Computed values

When Au2In2S3Te [C2, #5] is calculated with PET-OMat-S (machine-learned potential), the volume is 28 Å³ per atom. We ran r2SCAN meta-GGA on Ti2Ni3 [Cmcm, #63] (ε_[100] = +3%, uniaxial) and found that its lattice constant a is 13.66 Å, its lattice constant b is 4.370 Å, its lattice constant c is 4.284 Å, its density is 7.058 g/cm³, its mean distance to the nearest neighbour is 2.455 Å and its shortest distance from Ni to its first shell of neighbours is 2.428 Å.